Simulation summary

Task: estimate the SevenNet-l3i5 (machine-learned potential) result for Ir3CoCr4C2 in Cm.
Answer: formation energy from the elements -0.17 eV/atom

Q: What does DFT-r2SCAN give for the (110) surface of CdF2 in P42/mnm (14.5 Å film)?
A: The γ_surf is 0.51 J/m^2.